RbMgBi (space group P4/nmm) by r²SCAN => frequency of the highest optical mode at Γ in the computed cell 244.9 cm-1
SrC2-II by PBEsol => frequency of the highest optical mode at Γ in the computed cell 1875 cm-1